| Formula | Symmetry | System | Method | Result |
|---|---|---|---|---|
| Co2ZrSi2 (cobalt zirconium silicide) | I4/mmm | (1 0 0)-oriented surface, film 7.4 angstroms in thickness | revPBE | vacuum work function 4.16 eV |
| SrAl2Si2 (strontium aluminum silicide) | P-3m1 | - | DFT-PBEsol | DOS near EF (about ±0.2 eV) 0.149 states/eV per atom |